First-principles data

Ti₅Ge₂Si₂(4 0 1) (Cmce, no. 64) / r2SCAN / WF 4.36 eV